Simulation summary

## CsInTe₂ (space group C2/c)
LDA results
remark: it relaxed far from the starting structure
a: 12.178 Å
b-axis lattice constant: 12.171 Å
c: 17.700 Å
angle between the a and c axes: 102.40 degrees